Relaxed structures from a DFT study of Na on Ga's site in GaAs (F-43m)

They can include metastable forms and reference structures, such as a clean host or a free molecule. Learned potentials proposed many of the starting structures, and made any amorphous part.

A periodic cell (As128Ga127Na, charge -1, net moment 1 μB), relaxed in DD-r2SCAN (8.6% exact exchange):
256
Lattice="-11.3151 11.3151 11.3151 11.3151 -11.3151 11.3151 11.3151 11.3151 -11.3151" pbc="T T T"
As 12.722 9.878 -9.877
Na 8.681 11.509 -8.681
Ga 11.309 8.464 -8.411
As 7.075 7.093 -7.076
As 9.944 9.864 -7.035
As 7.035 12.773 -7.035
Ga 5.67 5.674 -5.671
Ga 8.533 8.492 -5.663
Ga 5.662 11.363 -5.663
Ga 11.319 5.655 -5.647
Ga 14.142 8.477 -5.648
Ga 11.309 11.24 -5.635
Ga 8.411 14.138 -5.635
Ga 5.647 16.971 -5.648
As 7.075 9.905 -4.264
As 9.895 12.724 -4.26
As 7.073 4.249 -4.246
As 12.732 4.235 -4.237
As 18.384 4.24 -4.243
As 4.248 7.078 -4.249
As 9.901 7.052 -4.223
As 4.223 12.73 -4.223
Ga 5.665 2.832 -2.834
Ga 11.317 2.823 -2.822
Ga 16.971 2.821 -2.822
Ga 8.493 5.647 -2.818
Ga 2.836 5.665 -2.836
Ga 14.146 5.651 -2.822
Ga 5.67 8.5 -2.845
Ga 11.319 8.476 -2.826
Ga 2.818 11.323 -2.818
Ga 8.484 11.313 -2.845
Ga 5.647 14.148 -2.826
Ga 2.822 16.976 -2.822
As 7.072 1.414 -1.414
As 12.731 1.412 -1.411
As 4.249 4.248 -1.419
As 9.901 4.233 -1.404
As 15.558 4.236 -1.407
As 1.419 7.078 -1.419
As 7.073 7.074 -1.42
As 12.732 7.065 -1.406
As 4.245 9.902 -1.42
As 9.899 9.899 -1.42
As 1.404 12.73 -1.404
As 7.07 12.728 -1.42
As 4.236 15.561 -1.406
As 1.407 18.387 -1.407
Ga 5.656 0.001 -0.001
Ga 11.32 -0.004 0.003
Ga 2.84 2.832 -0.003
Ga 8.488 2.822 0.007
Ga 14.155 2.813 0.016
Ga 0.002 5.67 -0.003
Ga 5.665 5.663 -0.003
Ga 11.317 5.651 0.006
Ga 16.971 5.651 0.008
Ga 2.834 8.494 -0.003
Ga 8.488 8.486 -0.005
Ga -0.007 11.318 0.007
Ga 5.657 11.318 -0.005
Ga 11.312 11.311 -0.006
Ga 2.821 14.147 0.006
Ga 8.481 14.141 -0.006
Ga -0.017 16.985 0.016
Ga 2.822 19.801 0.008
As -1.091 1.739 1.091
As 7.068 -1.411 1.42
As 12.735 -1.416 1.416
As 4.243 1.413 1.416
As 9.904 1.411 1.418
As 15.575 1.409 1.42
As 7.072 4.243 1.415
As 12.731 4.24 1.417
As 18.364 4.236 1.438
As 1.458 4.287 1.41
As -1.416 7.072 1.416
As 4.261 7.09 1.41
As 9.899 7.072 1.414
As 15.555 7.071 1.418
As 1.414 9.901 1.415
As 7.076 9.906 1.41
As 12.727 9.901 1.414
As -1.418 12.733 1.418
As 4.242 12.728 1.414
As 9.897 12.726 1.411
As 1.41 15.56 1.417
As 7.072 15.556 1.414
As -1.421 18.404 1.42
As 4.242 18.384 1.418
Ga 5.651 -2.828 2.831
Ga 2.82 0.002 2.827
Ga 8.486 0.001 2.828
Ga 14.16 -0.002 2.831
Ga 5.656 2.83 2.828
Ga 11.32 2.826 2.833
Ga -2.828 5.649 2.827
Ga 2.86 5.689 2.837
Ga 8.487 5.658 2.83
Ga 14.122 5.674 2.835
Ga 0.001 8.486 2.828
Ga 5.669 8.498 2.831
Ga 11.305 8.494 2.829
Ga -2.828 11.316 2.828
Ga 2.829 11.317 2.83
Ga 8.487 11.316 2.828
Ga -0.003 14.15 2.833
Ga 5.665 14.134 2.829
Ga -2.831 16.989 2.831
Ga 2.845 16.951 2.835
Ga 16.95 2.823 2.904
Ga 0.066 2.895 2.882
As 7.069 -4.243 4.243
As 12.735 -4.241 4.242
As 4.235 -1.417 4.246
As 9.904 -1.409 4.238
As 15.579 -1.41 4.239
As 7.068 1.409 4.24
As 12.735 1.413 4.245
As 4.242 4.24 4.245
As 9.9 4.241 4.243
As 15.52 4.277 4.25
As -4.246 7.064 4.246
As 1.411 7.071 4.245
As 7.072 7.072 4.245
As 12.713 7.085 4.245
As -1.42 9.898 4.24
As 4.243 9.901 4.245
As 9.895 9.904 4.246
As -4.239 12.734 4.238
As 1.412 12.73 4.243
As 7.075 12.724 4.246
As 4.256 15.542 4.245
As -1.416 15.564 4.245
As 1.447 18.35 4.25
As 1.407 1.391 4.266
As -1.439 4.236 4.266
Ga 8.483 -2.817 5.646
Ga 14.16 -2.815 5.644
Ga -5.646 11.313 5.646
Ga 5.651 -0.002 5.657
Ga 11.32 0.003 5.658
Ga 2.822 2.821 5.658
Ga 8.486 2.819 5.65
Ga 14.141 2.833 5.668
Ga -0.008 5.651 5.658
Ga 5.656 5.654 5.657
Ga 11.311 5.659 5.66
Ga -2.832 8.48 5.657
Ga 2.824 8.485 5.657
Ga 8.483 8.487 5.664
Ga 14.139 8.487 5.659
Ga -0.01 11.315 5.65
Ga 5.658 11.313 5.664
Ga -2.827 14.149 5.658
Ga 2.83 14.14 5.66
Ga 5.657 16.969 5.659
As 12.734 -7.067 7.066
As 4.249 -4.249 7.078
As 9.905 -4.225 7.054
As 1.447 -1.421 7.11
As 7.069 -1.414 7.072
As 12.735 -1.413 7.07
As 4.242 1.411 7.075
As 9.901 1.413 7.072
As 1.407 4.236 7.072
As 7.07 4.227 7.059
As 12.721 4.246 7.079
As -4.25 4.277 7.109
As -7.079 7.078 7.078
As -1.419 7.071 7.075
As 4.236 7.066 7.066
As 9.896 7.069 7.073
As -4.243 9.899 7.072
As 1.397 9.899 7.059
As 7.069 9.898 7.08
As 12.726 9.899 7.073
As -7.054 12.734 7.054
As -1.416 12.73 7.072
As 4.239 12.726 7.073
As 9.899 12.728 7.072
Ga 8.478 -5.626 8.455
Ga 5.657 -2.83 8.49
Ga 11.318 -2.821 8.481
Ga 2.845 -0.006 8.508
Ga 8.485 0.002 8.486
Ga -0.017 2.813 8.475
Ga 5.655 2.825 8.485
Ga 11.309 2.831 8.493
Ga 8.48 5.636 8.47
Ga -2.835 5.674 8.508
Ga 2.821 5.651 8.483
Ga -5.659 8.487 8.49
Ga -0.004 8.484 8.485
Ga 5.647 8.477 8.488
Ga 11.307 8.486 8.493
Ga -8.455 11.307 8.455
Ga -2.828 11.314 8.486
Ga 2.807 11.309 8.47
Ga 8.487 11.317 8.495
As 9.904 -7.028 9.857
As 7.069 -4.244 9.904
As 4.256 -1.416 9.917
As 9.9 -1.414 9.901
As 1.41 1.412 9.899
As 7.072 1.415 9.903
As -1.417 4.24 9.899
As 4.236 4.235 9.898
As 9.898 4.245 9.904
As 7.065 7.035 9.867
As -4.245 7.085 9.917
As 1.406 7.066 9.898
As -7.073 9.899 9.904
As -1.415 9.901 9.903
As 4.205 9.894 9.867
As 9.876 9.878 9.908
As -9.857 12.734 9.857
As 7.049 12.706 9.908
Ga 8.432 -8.42 11.249
Ga -11.25 11.262 11.249
Ga 2.83 -2.831 11.319
Ga 8.486 -2.829 11.314
Ga 5.665 0 11.325
Ga 2.821 2.823 11.313
Ga 8.481 2.835 11.318
Ga -5.66 5.659 11.319
Ga -0.006 5.651 11.313
Ga 5.647 5.655 11.311
Ga -2.829 8.494 11.325
Ga 2.826 8.476 11.311
Ga 8.411 8.464 11.321
Ga 5.635 11.24 11.321
As 7.075 -1.417 12.735
As 4.242 1.415 12.731
As 1.403 4.233 12.729
As 7.07 4.249 12.731
As -1.414 7.072 12.731
As 4.223 7.052 12.729
As 7.034 9.864 12.685
Ga 5.658 -2.835 14.146
Ga 2.828 -0.001 14.142
Ga -0.007 2.822 14.141
Ga 5.657 2.834 14.141
Ga 2.818 5.647 14.136
Ga -2.831 5.658 14.142
Ga 0.005 8.486 14.141
Ga 5.662 8.492 14.097
As 4.243 -1.416 15.558
As 1.414 1.414 15.558
As -1.415 4.243 15.558
As 4.245 4.249 15.557
Ga 0.001 0.001 16.973
Ga -2.829 2.83 16.973
Ga 2.834 2.832 16.965
Ga 0.003 5.663 16.965
Ga 0.002 2.832 19.79

A periodic cell (As128Ga127Na, charge -2), relaxed in DD-r2SCAN (8.6% exact exchange):
256
Lattice="-11.3151 11.3151 11.3151 11.3151 -11.3151 11.3151 11.3151 11.3151 -11.3151" pbc="T T T"
Ga 11.373 8.471 -8.471
Ga 8.47 11.373 -8.471
As 7.079 7.079 -7.079
As 9.904 9.905 -7.094
As 12.732 7.033 -7.032
As 7.032 12.732 -7.032
Ga 5.666 5.667 -5.666
Ga 8.501 8.502 -5.675
Ga 11.323 5.635 -5.634
Ga 5.634 11.324 -5.634
As 7.08 4.25 -4.249
As 12.732 4.224 -4.224
As 4.249 7.08 -4.249
As 9.902 7.074 -4.248
As 7.073 9.903 -4.248
As 4.224 12.732 -4.224
Ga 5.658 2.838 -2.837
Ga 11.316 2.817 -2.817
Ga 16.99 2.813 -2.813
Ga 2.837 5.658 -2.837
Ga 8.492 5.664 -2.833
Ga 14.148 5.651 -2.822
Ga 5.664 8.492 -2.833
Ga 11.318 8.487 -2.836
Ga 2.817 11.316 -2.817
Ga 8.487 11.319 -2.836
Ga 5.65 14.149 -2.822
Ga 2.812 16.99 -2.813
As 1.504 1.505 -1.505
As 7.063 1.415 -1.415
As 12.734 1.409 -1.408
As 18.409 1.41 -1.41
As 9.899 4.242 -1.414
As 15.562 4.241 -1.412
As 4.282 4.283 -1.417
As 1.414 7.063 -1.415
As 7.09 7.091 -1.417
As 12.728 7.073 -1.415
As 4.242 9.899 -1.414
As 9.906 9.906 -1.419
As 1.408 12.735 -1.408
As 7.072 12.729 -1.415
As 4.24 15.563 -1.412
As 1.41 18.41 -1.41
Ga 2.844 2.844 -0.058
Na -0.001 0.001 -0.001
Ga 5.634 0 0
Ga 11.314 0 0
Ga 16.994 0 0
Ga 8.478 2.828 -0.004
Ga 14.151 2.828 0.004
Ga -0.001 5.635 0
Ga 5.68 5.68 -0.008
Ga 11.314 5.657 0
Ga 2.827 8.478 -0.004
Ga 8.497 8.498 -0.001
Ga -0.001 11.315 0
Ga 5.657 11.315 0
Ga 2.827 14.152 0.004
Ga -0.001 16.995 0
As 7.063 -1.415 1.415
As 12.734 -1.409 1.409
As 18.409 -1.41 1.411
As 4.22 1.41 1.411
As 9.895 1.409 1.409
As 15.566 1.415 1.415
As 1.41 4.22 1.411
As 7.066 4.241 1.412
As 12.73 4.242 1.414
As -1.415 7.063 1.415
As 4.24 7.067 1.412
As 9.9 7.073 1.416
As 1.408 9.895 1.409
As 7.072 9.901 1.416
As -1.409 12.735 1.409
As 4.242 12.731 1.414
As 1.414 15.567 1.415
As -1.411 18.41 1.411
As 1.503 -1.504 1.504
As -1.505 1.504 1.505
Ga 5.657 -2.838 2.838
Ga 11.315 -2.817 2.818
Ga 16.99 -2.813 2.813
Ga 2.843 -0.059 2.844
Ga 8.478 -0.004 2.828
Ga 14.151 0.004 2.828
Ga -0.059 2.844 2.844
Ga 5.639 2.813 2.813
Ga 11.313 2.817 2.818
Ga 16.971 2.838 2.838
Ga 2.813 5.64 2.813
Ga -2.838 5.658 2.838
Ga 8.481 5.651 2.823
Ga 14.137 5.664 2.834
Ga -0.005 8.478 2.828
Ga 5.65 8.481 2.823
Ga 11.311 8.487 2.837
Ga -2.818 11.316 2.818
Ga 2.817 11.314 2.818
Ga 8.487 11.311 2.837
Ga 5.664 14.138 2.834
Ga 0.003 14.152 2.828
Ga -2.814 16.99 2.813
Ga 2.837 16.972 2.838
As 7.08 -4.25 4.25
As 12.732 -4.224 4.225
As 9.899 -1.414 4.243
As 15.562 -1.412 4.241
As 1.41 1.41 4.221
As 7.066 1.412 4.241
As 12.73 1.414 4.243
As 4.235 4.236 4.236
As 9.897 4.224 4.225
As 15.549 4.25 4.25
As -4.25 7.08 4.25
As 1.411 7.067 4.241
As 7.065 7.065 4.235
As 12.727 7.074 4.248
As -1.415 9.9 4.243
As 4.224 9.898 4.225
As -4.225 12.732 4.225
As 1.413 12.731 4.243
As 7.073 12.727 4.248
As 4.249 15.55 4.25
As -1.413 15.563 4.241
As 4.282 -1.417 4.283
As -1.418 4.283 4.283
As 9.9 9.9 4.252
Ga 11.323 -5.635 5.635
Ga -0.001 0 5.635
Ga 2.812 2.813 5.64
Ga 5.648 5.648 5.649
Ga 11.306 5.635 5.635
Ga -5.635 11.324 5.635
Ga 5.634 11.307 5.635
Ga 5.666 -5.667 5.667
Ga 2.837 -2.838 5.658
Ga 8.492 -2.834 5.665
Ga 14.148 -2.823 5.651
Ga 5.68 -0.009 5.681
Ga 11.314 0 5.658
Ga -2.838 2.838 5.658
Ga 8.481 2.823 5.651
Ga 14.137 2.834 5.665
Ga -5.667 5.667 5.667
Ga -0.009 5.68 5.681
Ga -2.834 8.492 5.665
Ga 2.822 8.481 5.651
Ga 8.477 8.477 5.657
Ga -0.001 11.315 5.658
Ga -2.823 14.149 5.651
Ga 2.833 14.138 5.665
As 12.732 -7.032 7.033
As 9.897 7.032 7.033
As 7.032 9.898 7.033
As -7.033 12.732 7.033
As 7.079 -7.079 7.08
As 4.249 -4.25 7.081
As 9.902 -4.248 7.074
As 1.414 -1.415 7.064
As 7.09 -1.417 7.091
As 12.728 -1.416 7.073
As -1.416 1.415 7.064
As 4.24 1.412 7.067
As 9.9 1.415 7.073
As -4.25 4.25 7.081
As 1.411 4.241 7.067
As 7.065 4.235 7.066
As 12.727 4.248 7.074
As -7.08 7.079 7.08
As -1.418 7.091 7.091
As 4.234 7.065 7.066
As -4.249 9.903 7.074
As 1.415 9.901 7.073
As -1.416 12.729 7.073
As 4.247 12.727 7.074
Ga 11.373 -8.471 8.471
Ga 8.501 -5.675 8.502
Ga 5.664 -2.834 8.493
Ga 11.318 -2.837 8.488
Ga 2.827 -0.004 8.479
Ga 8.497 -0.001 8.498
Ga -0.005 2.828 8.479
Ga 5.65 2.823 8.482
Ga 11.31 2.837 8.488
Ga -2.834 5.664 8.493
Ga 2.822 5.651 8.482
Ga 8.477 5.657 8.478
Ga -5.676 8.502 8.502
Ga -0.002 8.498 8.498
Ga 5.656 8.477 8.478
Ga 11.256 8.471 8.471
Ga -2.837 11.319 8.488
Ga 2.836 11.311 8.488
Ga 8.47 11.257 8.471
Ga -8.471 11.373 8.471
As 9.81 9.81 9.811
As 9.904 -7.095 9.905
As 7.073 -4.248 9.903
As 4.242 -1.414 9.9
As 9.906 -1.42 9.907
As 1.408 1.409 9.896
As 7.072 1.415 9.901
As -1.415 4.242 9.9
As 4.224 4.224 9.898
As 9.9 4.252 9.9
As 7.032 7.032 9.898
As -4.249 7.074 9.903
As 1.415 7.073 9.901
As -7.095 9.905 9.905
As -1.42 9.906 9.907
As 4.251 9.9 9.9
Ga 5.634 -5.635 11.324
Ga 2.817 -2.817 11.316
Ga 8.487 -2.837 11.319
Ga -0.001 0 11.315
Ga 5.657 0 11.315
Ga -2.818 2.817 11.316
Ga 2.817 2.817 11.314
Ga 8.487 2.837 11.311
Ga -5.635 5.635 11.324
Ga 5.634 5.635 11.307
Ga -0.001 5.657 11.315
Ga -2.837 8.487 11.319
Ga 2.836 8.487 11.311
Ga 8.47 8.471 11.257
Ga 8.47 -8.471 11.374
Ga -8.472 8.471 11.374
As 7.032 -7.033 12.733
As 4.224 -4.224 12.733
As 1.408 -1.409 12.735
As 7.072 -1.416 12.729
As -1.409 1.409 12.735
As 4.242 1.414 12.731
As -4.225 4.224 12.733
As 1.413 4.242 12.731
As 7.073 4.248 12.727
As -7.033 7.033 12.733
As -1.416 7.073 12.729
As 4.247 7.074 12.728
Ga 5.65 -2.823 14.149
Ga 5.664 2.834 14.138
Ga -2.823 5.651 14.149
Ga 2.833 5.664 14.138
Ga 2.827 0.004 14.152
Ga 0.003 2.828 14.152
As 4.24 -1.412 15.563
As 1.414 1.415 15.567
As -1.413 4.241 15.563
As 4.249 4.25 15.55
Ga 2.813 -2.813 16.991
Ga -0.001 0 16.995
Ga -2.814 2.813 16.991
Ga 2.837 2.838 16.972
As 1.41 -1.41 18.41
As -1.411 1.41 18.41

A periodic cell (As128Ga127Na, net moment 2 μB), relaxed in r2SCAN:
256
Lattice="-11.3357 11.3357 11.3357 11.3357 -11.3357 11.3357 11.3357 11.3357 -11.3357" pbc="T T T"
As 12.965 9.686 -9.685
Ga 11.302 8.446 -8.446
As 7.086 7.088 -7.088
As 9.904 9.93 -7.086
As 7.067 12.756 -7.065
As 12.757 7.043 -7.042
Ga 17.005 5.664 -5.663
Ga 8.501 8.506 -5.668
Ga 14.168 8.497 -5.655
Ga 5.658 11.339 -5.658
Ga 11.335 11.333 -5.67
Ga 8.494 14.175 -5.665
Ga 11.329 5.639 -5.638
As 7.087 4.254 -4.254
As 7.083 9.921 -4.25
As 12.757 4.233 -4.233
As 18.422 4.247 -4.247
As 9.916 7.084 -4.248
As 15.59 7.079 -4.242
As 12.75 9.918 -4.247
As 4.242 12.753 -4.244
As 7.079 15.59 -4.244
Ga 5.67 2.836 -2.835
Ga 11.333 2.822 -2.822
Ga 17.016 2.822 -2.822
Ga 8.502 5.668 -2.83
Ga 14.171 5.661 -2.825
Ga 5.668 8.508 -2.833
Ga 11.335 8.498 -2.832
Ga 2.828 11.336 -2.83
Ga 8.502 11.337 -2.836
Ga 5.664 14.168 -2.833
As 7.081 1.417 -1.416
As 12.757 1.412 -1.412
As 18.441 1.412 -1.411
As 9.917 4.249 -1.414
As 15.592 4.246 -1.414
As 4.284 4.292 -1.425
As 7.096 7.1 -1.419
As 12.752 7.083 -1.414
As 4.249 9.92 -1.416
As 9.921 9.922 -1.418
As 1.413 12.755 -1.415
As 7.084 12.752 -1.417
As 4.247 15.584 -1.418
Na 0.291 -0.001 0.001
Ga 5.662 0 0.001
Ga 11.335 0 0
Ga 17.018 0 0.001
Ga 8.498 2.834 0.001
Ga 14.174 2.832 0.004
Ga 2.865 2.893 0.018
Ga 5.688 5.695 0.008
Ga 11.335 5.666 0.003
Ga 2.833 8.503 0
Ga 8.509 8.51 0.004
Ga 0.001 11.336 0
Ga 5.668 11.336 0
Ga 2.833 14.169 0.001
Ga -0.001 17.006 0.003
Ga 5.689 16.976 -0.007
Ga 2.865 19.778 -0.017
Ga 19.838 2.823 0.051
As 7.081 -1.417 1.417
As 12.757 -1.412 1.413
As 18.441 -1.412 1.412
As 4.247 1.419 1.419
As 9.915 1.413 1.413
As 15.593 1.416 1.417
As 12.753 4.248 1.416
As 1.397 4.251 1.435
As 7.084 4.252 1.418
As -1.419 7.082 1.419
As 4.247 7.087 1.419
As 9.918 7.085 1.418
As 15.578 7.091 1.418
As 1.413 9.917 1.416
As 7.084 9.92 1.418
As 12.749 9.92 1.42
As -1.414 12.755 1.414
As 4.249 12.751 1.417
As 1.414 15.583 1.418
As 7.096 15.572 1.42
As 4.284 18.379 1.426
As -1.429 1.452 1.452
Ga 5.67 -2.836 2.836
Ga 11.333 -2.822 2.823
Ga 17.016 -2.822 2.823
Ga 8.498 0.001 2.835
Ga 14.174 0.003 2.832
Ga 19.838 0.05 2.824
Ga 5.665 2.838 2.838
Ga 11.336 2.825 2.825
Ga 17.004 2.838 2.838
Ga -2.842 5.67 2.84
Ga 2.825 5.669 2.835
Ga 8.501 5.666 2.834
Ga 14.167 5.668 2.833
Ga -0.003 8.499 2.834
Ga 5.664 8.503 2.834
Ga 11.333 8.502 2.837
Ga -2.826 11.332 2.826
Ga 2.828 11.335 2.831
Ga 8.501 11.334 2.837
Ga 0 14.168 2.838
Ga 5.668 14.164 2.834
Ga 2.832 16.991 2.839
Ga 2.865 0.018 2.894
Ga -0.076 2.851 2.851
As 12.757 -4.233 4.234
As 9.917 -1.415 4.25
As 15.592 -1.415 4.247
As 12.753 1.415 4.248
As 9.917 4.235 4.236
As 7.079 7.081 4.245
As 12.75 7.081 4.248
As 4.242 9.919 4.245
As 7.087 -4.254 4.255
As 4.285 -1.425 4.293
As 1.397 1.435 4.252
As 7.084 1.417 4.252
As -1.426 4.291 4.291
As 4.244 4.251 4.252
As 15.582 4.253 4.253
As -4.257 7.091 4.255
As 1.414 7.088 4.255
As -1.417 9.918 4.252
As 9.916 9.917 4.254
As 1.416 12.751 4.254
As 7.083 12.75 4.251
As -1.42 15.585 4.252
As 4.254 15.578 4.257
Ga 11.329 -5.639 5.639
Ga 11.333 5.646 5.646
Ga 17.005 -5.664 5.664
Ga 8.502 -2.831 5.669
Ga 14.171 -2.826 5.662
Ga 5.689 0.008 5.696
Ga 11.335 0.002 5.666
Ga 2.825 2.835 5.669
Ga 8.501 2.833 5.667
Ga 14.167 2.833 5.668
Ga -0.003 5.69 5.69
Ga 5.663 5.667 5.667
Ga 16.999 5.669 5.669
Ga -2.835 8.502 5.67
Ga 2.831 8.503 5.668
Ga 8.493 8.496 5.665
Ga 14.161 8.501 5.668
Ga 0 11.333 5.67
Ga 5.657 11.332 5.659
Ga -2.833 14.167 5.668
Ga 2.835 14.161 5.675
Ga 8.501 14.166 5.669
As 12.757 -7.043 7.044
As 9.91 7.045 7.045
As 9.916 -4.249 7.084
As 15.59 -4.243 7.079
As 7.096 -1.42 7.1
As 12.752 -1.415 7.083
As -1.419 1.418 7.082
As 4.247 1.419 7.088
As 9.919 1.417 7.085
As 7.079 4.244 7.081
As 12.75 4.247 7.081
As 1.414 4.255 7.089
As -1.419 7.1 7.101
As 4.246 7.083 7.083
As 15.58 7.085 7.085
As -4.252 9.919 7.084
As 1.417 9.92 7.088
As 7.067 9.915 7.066
As 12.733 9.901 7.085
As 9.904 12.741 7.087
As -1.419 12.751 7.087
As 4.256 12.75 7.09
Ga 11.302 -8.446 8.447
Ga 8.501 -5.669 8.506
Ga 14.168 -5.655 8.497
Ga 5.668 -2.833 8.508
Ga 11.335 -2.832 8.499
Ga 2.833 -0.001 8.503
Ga 8.51 0.004 8.511
Ga -0.003 2.834 8.5
Ga 5.664 2.833 8.504
Ga 11.333 2.837 8.502
Ga -2.835 5.669 8.503
Ga 2.832 5.668 8.504
Ga 8.493 5.665 8.496
Ga 14.161 5.667 8.502
Ga -5.671 8.498 8.499
Ga 0 8.511 8.511
Ga 5.668 8.498 8.498
Ga 11.259 8.485 8.486
Ga -2.837 11.335 8.502
Ga 2.838 11.332 8.505
Ga 8.502 11.285 8.513
As 12.963 -9.687 9.688
As 9.904 -7.087 9.931
As 7.083 -4.251 9.922
As 12.75 -4.248 9.918
As 4.249 -1.416 9.921
As 9.921 -1.419 9.923
As 1.413 1.415 9.917
As 7.084 1.418 9.92
As 4.242 4.244 9.919
As -1.417 4.251 9.919
As 9.916 4.254 9.918
As -4.252 7.084 9.919
As 1.417 7.088 9.921
As 7.067 7.066 9.916
As 12.733 7.085 9.901
As -7.089 9.917 9.917
As -1.421 9.923 9.924
As 4.257 9.919 9.92
As 9.906 9.884 9.885
Ga 5.658 -5.659 11.34
Ga 11.335 -5.671 11.333
Ga 2.828 -2.83 11.337
Ga 8.502 -2.836 11.338
Ga 0.001 0 11.336
Ga 5.668 0 11.336
Ga -2.826 2.825 11.332
Ga 2.828 2.83 11.335
Ga 8.502 2.837 11.334
Ga 0 5.67 11.334
Ga 5.657 5.659 11.332
Ga -2.837 8.502 11.335
Ga 2.838 8.504 11.333
Ga 8.502 8.512 11.285
As 9.904 7.087 12.741
As 7.067 -7.066 12.757
As 7.084 -1.418 12.752
As -1.415 1.413 12.755
As 4.249 1.416 12.751
As 1.416 4.253 12.751
As 7.083 4.251 12.751
As -1.418 7.086 12.751
As 4.256 7.089 12.751
Ga 5.664 -2.833 14.169
Ga 2.833 0.001 14.169
Ga -0.001 2.838 14.168
Ga 5.668 2.833 14.164
Ga -2.833 5.667 14.167
Ga 2.836 5.674 14.162
Ga 8.501 5.669 14.166
As 4.247 -1.419 15.585
As 1.414 1.418 15.584
As 7.096 1.42 15.572
As -1.42 4.252 15.585
As 4.254 4.257 15.579
Ga -0.001 0.003 17.007
Ga 5.689 -0.008 16.977
Ga 2.832 2.839 16.991
As 4.284 1.425 18.38
Ga 2.864 -0.017 19.779
